Calculated properties

formula & space group & system & method & remark & density of states within about 0.4 eV of the Fermi energy [states/eV per atom] \\
\hline
nickel (Ni) & Fm-3m & without spin polarization & WC & doubtful & 2.117 \\